We ran PBE0-D3(BJ)//ωB97X-D3(BJ) on the reactant complex of the gas-phase ligand exchange Ti(N(CH3)2)4 + AlCl3 → Ti(N(CH3)2)3Cl + Al(N(CH3)2)Cl2 (singlet) (remark: not checked against measurements) and found that its relative enthalpy at 298 K (vs. separated reactants) is -186.1 kJ mol⁻¹. We ran PBE0-D3(BJ)//ωB97X-D3(BJ) on the reactant complex of the gas-phase oxidative addition Ru(C2H5)Cp(CO) + NH3 → RuH(C2H5)(NH2)Cp(CO) (singlet) (remark: not checked against measurements) and found that its relative enthalpy at 298 K (vs. separated reactants) is -49.1 kJ mol⁻¹. When the reactant complex of the gas-phase reaction HfCl4 + cyclo[NHSiH2NHSiH2] → Hf(cyclo[NSiH2NHSiH2])Cl3 + HCl (singlet; second reactant: a molecular model of a silazane ring of two Si; surface modeled: silicon nitride) is calculated with r2SCAN-D4//ωB97X-D3(BJ) (remark: not checked against measurements; a structure keeps a stray imaginary mode), the relative enthalpy at 298 K (vs. separated reactants) is -80.5 kJ mol⁻¹. When the pre-reaction complex of the gas-phase ligand exchange PtF₆ + AlH₃ → PtHF₅ + AlH₂F (triplet) is calculated with ωB97M-V//ωB97X-D3(BJ) (remark: not checked against measurements; strong spin-orbit coupling is left out), the relative enthalpy at 298 K (vs. separated reactants) is -352.9 kJ mol⁻¹. When the reactant-side complex on the gas-phase pathway from MoF₆ + Si(NH₂)₄ to Mo(NHSi(NH₂)₃)F₅ + HF (singlet; second reactant: a molecular model of an amino group; surface modeled: silicon nitride) is calculated with r2SCAN-D4//ωB97X-D3(BJ) (remark: not checked against measurements), the relative enthalpy at 298 K (vs. separated reactants) is -61.4 kJ mol⁻¹. We ran ωB97M-V//ωB97X-D3(BJ) on the reactant complex of the gas-phase reaction HfCp2Cl2 + HOSiH2OSiH2OH → Hf(OSiH2OSiH2OH)CpCl2 + CpH (singlet; second reactant: a molecular model of a pair of neighbouring silanols; surface modeled: silica) (remark: not checked against measurements) and found that its relative enthalpy at 298 K (vs. separated reactants) is -46.6 kJ mol⁻¹. When the product complex (PC) for the ligand exchange AlF₃(g) + BCl₃(g) → AlClF₂(g) + BCl₂F(g) (singlet) is calculated with PW6B95-D3(BJ)//ωB97X-D3(BJ) (remark: not checked against measurements), the relative enthalpy at 298 K (vs. separated reactants) is -113.2 kJ mol⁻¹. We ran r2SCAN-D4//ωB97X-D3(BJ) on a ligand-exchange intermediate for NbF₅(g) + Al(CH₃)₂Cl(g) → NbClF₄(g) + Al(CH₃)₂F(g) (singlet, with both the old and the new bonds) (remark: not checked against measurements) and found that its relative enthalpy at 298 K (vs. separated reactants) is -117.4 kJ mol⁻¹. When the reactant complex of the gas-phase ligand exchange RuOF4 + SiH3N(CH3)2 → RuO(N(CH3)2)F3 + SiH3F (singlet) is calculated with r2SCAN-D4//ωB97X-D3(BJ) (remark: not checked against measurements), the relative enthalpy at 298 K (vs. separated reactants) is -104.5 kJ mol⁻¹. We ran r2SCAN-D4//ωB97X-D3(BJ) on the reactant complex (MoOF₄ + SiH₃OSiOSiH₃ → MoO(SiF(OSiH₃)₂)F₃, gas phase) (singlet; second reactant: a molecular model of a twofold Si, which is a silylene; surface modeled: silica) (remark: not checked against measurements) and found that its relative enthalpy at 298 K (vs. separated reactants) is -47.0 kJ mol⁻¹. When the reactant complex of the gas-phase abstraction Ru(dmpd)2 + H → Ru(CH3C(CH2)CHC(CH2)CH2)(dmpd) + H2 (doublet; dmpd: 2,4-dimethylpentadienyl) is calculated with PW6B95-D3(BJ)//ωB97X-D3(BJ) (remark: not checked against measurements), the relative enthalpy at 298 K (vs. separated reactants) is -57.5 kJ mol⁻¹. We ran ωB97M-V//ωB97X-D3(BJ) on the reactant complex of the gas-phase reaction Hf(MeCp)2(CH3)2 + HOSiH2OSiH2OH → Hf(OSiH2OSiH2OH)(MeCp)(CH3)2 + MeCpH (singlet; path: direct proton transfer from the second OH; second reactant: a molecular model of a pair of neighbouring silanols; surface modeled: silica; MeCpH: 1-methylcyclopentadiene) (remark: not checked against measurements) and found that its relative enthalpy at 298 K (vs. separated reactants) is -31.9 kJ mol⁻¹. When the reactant complex of the gas-phase reaction Al(CH3CH(CH3)O)(CH3)2 + cyclo[CH2SiH2CH2SiH2] → Al(CH2SiH2CH2SiH2OCH(CH3)2)(CH3)2 (singlet; second reactant: a molecular model of a carbosilane ring of two Si; surface modeled: a low-k organosilicate) is calculated with r2SCAN-D4//ωB97X-D3(BJ) (remark: not checked against measurements), the relative enthalpy at 298 K (vs. separated reactants) is -28.5 kJ mol⁻¹. When an intermediate of the gas-phase ligand exchange Ir(MeCp)(cod) + AlH3 → IrH(cod) + AlH2(MeCp) (singlet, with both the old and the new bonds; cod: 1,5-cyclooctadiene) is calculated with r2SCAN-D4//ωB97X-D3(BJ) (remark: not checked against measurements), the relative enthalpy at 298 K (vs. separated reactants) is -90.6 kJ mol⁻¹. We ran PBE0-D3(BJ)//ωB97X-D3(BJ) on the product complex of the gas-phase reaction Ti(N(CH3)2)4 + Si(OH)(NH2)3 → Ti(OSi(NH2)3)(N(CH3)2)3 + HN(CH3)2 (singlet; second reactant: a molecular model of a silanol on nitride; surface modeled: silicon nitride) (remark: not checked against measurements) and found that its relative enthalpy at 298 K (vs. separated reactants) is -119.0 kJ mol⁻¹. When a ligand-exchange intermediate for WOCl₄(g) + BH₃(g) → WH(O)Cl₃(g) + BH₂Cl(g) (singlet, with both the old and the new bonds) is calculated with ωB97M-V//ωB97X-D3(BJ) (remark: not checked against measurements), the relative enthalpy at 298 K (vs. separated reactants) is -60.5 kJ mol⁻¹. We ran PBE0-D3(BJ)//ωB97X-D3(BJ) on the reactant complex of the gas-phase abstraction TiBr4 + SiCl3 → TiBr3 + SiBrCl3 (doublet) (remark: not checked against measurements) and found that its relative enthalpy at 298 K (vs. separated reactants) is -30.2 kJ mol⁻¹. When the product complex (PC) for the ligand exchange In(CH₃)₃(g) + BH₃(g) → InH(CH₃)₂(g) + BH₂CH₃(g) (singlet) is calculated with r2SCAN-D4//ωB97X-D3(BJ) (remark: not checked against measurements), the relative enthalpy at 298 K (vs. separated reactants) is -161.7 kJ mol⁻¹. When the product complex in the Ti(SiCl₃)F₃ + HF silylation channel of the gas-phase TiF₄ + SiHCl₃ reaction (singlet) is calculated with PBE0-D3(BJ)//ωB97X-D3(BJ) (remark: not checked against measurements), the relative enthalpy at 298 K (vs. separated reactants) is 146.2 kJ mol⁻¹. We ran r2SCAN-D4//ωB97X-D3(BJ) on the reactant-side complex on the gas-phase pathway from HN(CH₃)₂ + cyclo[OSiH₂OSiH₂OSiH₂] to CH₃N(CH₃)SiH₂OSiH₂OSiH₂OH (singlet; second reactant: a molecular model of a siloxane ring of three Si; surface modeled: silica) (remark: not checked against measurements) and found that its relative enthalpy at 298 K (vs. separated reactants) is -33.9 kJ mol⁻¹. When the reactant complex of the gas-phase protolysis WCl5 + (CH3)3CNH2 → W((CH3)3CNH)Cl4 + HCl (doublet) is calculated with ωB97M-V//ωB97X-D3(BJ) (remark: not checked against measurements; strong spin-orbit coupling is left out), the relative enthalpy at 298 K (vs. separated reactants) is -129.9 kJ mol⁻¹. We ran r2SCAN-D4//ωB97X-D3(BJ) on the reactant complex of the gas-phase abstraction WF6 + SiCl3 → WF5 + SiCl3F (doublet) (remark: not checked against measurements; strong spin-orbit coupling is left out) and found that its relative enthalpy at 298 K (vs. separated reactants) is -5.4 kJ mol⁻¹. When the reactant complex of the gas-phase oxidative addition PtCl2(CO) + NH3 → PtH(NH2)Cl2(CO) (singlet) is calculated with PW6B95-D3(BJ)//ωB97X-D3(BJ) (remark: not checked against measurements), the relative enthalpy at 298 K (vs. separated reactants) is -193.7 kJ mol⁻¹. We ran PBE0-D3(BJ)//ωB97X-D3(BJ) on the product complex of the gas-phase ligand exchange Rh(CH2CHCH2)(CO)2 + SiH2Cl2 → RhCl(CO)2 + SiH2ClCH2CHCH2 (singlet) (remark: not checked against measurements) and found that its relative enthalpy at 298 K (vs. separated reactants) is -5.9 kJ mol⁻¹. When a ligand-exchange intermediate for ZrF₄(g) + Al(CH₃)₂Cl(g) → ZrClF₃(g) + Al(CH₃)₂F(g) (singlet, with both the old and the new bonds) is calculated with ωB97M-V//ωB97X-D3(BJ) (remark: not checked against measurements), the relative enthalpy at 298 K (vs. separated reactants) is -123.9 kJ mol⁻¹. When the product complex of the gas-phase abstraction WCl5 + SiH3 → WCl4 + SiH3Cl (triplet) is calculated with PW6B95-D3(BJ)//ωB97X-D3(BJ) (remark: not checked against measurements; strong spin-orbit coupling is left out), the relative enthalpy at 298 K (vs. separated reactants) is -219.8 kJ mol⁻¹. We ran r2SCAN-D4//ωB97X-D3(BJ) on the product complex of the gas-phase reaction Hf(CH3CH(CH3)O)4 + SiH3OH → Hf(CH3CH(CH3)O)3(OSiH3) + CH3CH(CH3)OH (singlet; second reactant: a molecular model of a lone silanol, in its smallest model; surface modeled: silica) (remark: not checked against measurements) and found that its relative enthalpy at 298 K (vs. separated reactants) is -83.6 kJ mol⁻¹. When the product complex (PC) for the ligand exchange AlH(CH₃)₂(g) + Zn(C₂H₅)₂(g) → Al(C₂H₅)(CH₃)₂(g) + ZnH(C₂H₅)(g) (singlet) is calculated with PW6B95-D3(BJ)//ωB97X-D3(BJ) (remark: not checked against measurements), the relative enthalpy at 298 K (vs. separated reactants) is -91.5 kJ mol⁻¹. When the reactant complex of the gas-phase oxidative addition Ir(EtCp) + SiH2Cl2 → IrH(SiHCl2)(EtCp) (triplet) is calculated with PW6B95-D3(BJ)//ωB97X-D3(BJ) (remark: not checked against measurements; strong spin-orbit coupling is left out), the relative enthalpy at 298 K (vs. separated reactants) is -115.4 kJ mol⁻¹. When the product complex in the Ta(SiCl₃)Cl₄ + SiCl₄ silylation channel of the gas-phase TaCl₅ + Si₂Cl₆ reaction (singlet) is calculated with PBE0-D3(BJ)//ωB97X-D3(BJ) (remark: not checked against measurements), the relative enthalpy at 298 K (vs. separated reactants) is 13.3 kJ mol⁻¹. We ran ωB97M-V//ωB97X-D3(BJ) on the reactant complex of the gas-phase abstraction Al(CH3)2Cl + CH3 → Al(CH2)(CH3)Cl + CH4 (doublet) (remark: not checked against measurements) and found that its relative enthalpy at 298 K (vs. separated reactants) is -28.1 kJ mol⁻¹. When the Si(OCH₃)₃(CH₂CH₂CH₃)···Si(CH₃)(OSiH₃)₃ reactant complex on the gas-phase pathway to Si(CH₃)(OCH₃)₂(CH₂CH₂CH₃) + Si(OCH₃)(OSiH₃)₃ (singlet; second reactant: a molecular model of a methyl; surface modeled: a low-k organosilicate) is calculated with PBE0-D3(BJ)//ωB97X-D3(BJ) (remark: not checked against measurements), the relative enthalpy at 298 K (vs. separated reactants) is -29.2 kJ mol⁻¹.